Fe11 O24 Ti5(111) (P1) | DFT (r2SCAN) | surface energy: 1.00 J/m2
beta-TaON (P21/c), (111) surface | DFT (PBEsol) | surface energy: 1.53 J/m2
Ca1 Co9 Lu2(11$\bar{2}$6) (R$\bar{3}$m) | DFT (r2SCAN) | surface energy: 1.79 J/m2
Te2 Zn1 Zr6(11$\bar{2}$1) (P$\bar{6}$2m) | DFT (r2SCAN) | surface energy: 1.49 J/m2
La2Au (Pnma), (210) surface | DFT (r2SCAN) | surface energy: 0.86 J/m2
AgCu2AsSe4 (I-42m), (110) surface | r²SCAN+rVV10 (remark: perhaps lowered by a distortion) | surface energy: 0.49 J/m2
HfTa5C6 (C2/m), (131) surface | DFT (r2SCAN) | surface energy: 1.77 J/m2
Hf5 N4 Sc1(11$\bar{2}$) (C2/m) | DFT (LDA) | surface energy: 1.89 J/m2
Y5Ni2Te2 (Cmcm), (001) surface, no spin | DFT (r2SCAN) | surface energy: 0.57 J/m2
O2 Ti5(112) (C2/c) | DFT (r2SCAN) | surface energy: 1.99 J/m2
Si1 Te1 Zr1(001) (P4/nmm) | DFT (r2SCAN) | surface energy: 0.07 J/m2
A15 V$_3$As(100) (Pm$\bar{3}$n) | DFT (PBEsol) | surface energy: 2.65 J/m2
body-centered cubic Ba(111) | DFT (r2SCAN) | surface energy: 0.41 J/m2
C54 TiGe2 (Fddd), (001) surface | DFT (r2SCAN) | surface energy: 1.65 J/m2
defect chalcopyrite HgAl$_2$Se$_4$(100) | r²SCAN+rVV10 | surface energy: 0.59 J/m2
WGe2 (P6222), (10-11) surface | DFT (r2SCAN) | surface energy: 1.08 J/m2
As1 N1 Ti3(131) (Cmcm) | DFT (r2SCAN) | surface energy: 1.76 J/m2
P1 Se2 Zr2(0001) (P6$_3$mc) | r²SCAN+D4 | surface energy: 0.13 J/m2
Ba8 In6 O17(100) (C2/m) | DFT (r2SCAN) (remark: may be polar) | surface energy: 0.70 J/m2
In1 Ru4 Zr3(0001) (R$\bar{3}$m) | DFT (r2SCAN) | surface energy: 2.21 J/m2
YSi3 (I4/mmm), (100) surface | DFT (r2SCAN) | surface energy: 0.79 J/m2
In4GeAs2S (I-4), (100) surface | r²SCAN+rVV10 | surface energy: 0.90 J/m2
Bi4Se3S3 (Pmc21), (013) surface | r²SCAN+rVV10 | surface energy: 0.37 J/m2
Hf8ON2 (C2/m), (111) surface | r²SCAN+rVV10 | surface energy: 2.46 J/m2
Cl3 Mg1 Tl1(101) (Pnma) | r²SCAN+rVV10 | surface energy: 0.35 J/m2
Al2 S5 Se1 Zn3(10$\bar{1}$0) (R3) | DFT (r2SCAN) | surface energy: 0.61 J/m2
Ag2 Be1 Se4 Sn1(001) (I$\bar{4}$2m) | r²SCAN+rVV10 | surface energy: 0.52 J/m2
Cu2 O1 Ti3(110) (P4$_1$32) | DFT (PBEsol) | surface energy: 2.13 J/m2
Al1 Co2 Pr2(112) (Immm), treated as non-magnetic | DFT (PBEsol) | surface energy: 1.17 J/m2
Cs1 Sb1 Te2(10$\bar{1}$1) (R$\bar{3}$m) | r²SCAN+rVV10 | surface energy: 0.25 J/m2
Co3 Ge5 Sc2(010) (Cmc2$_1$), treated as non-magnetic | DFT (PBEsol) | surface energy: 1.24 J/m2
Cu2 Ge1 S2 Se2 Zn1(120) (Pmn2$_1$) | DFT (r2SCAN) | surface energy: 0.28 J/m2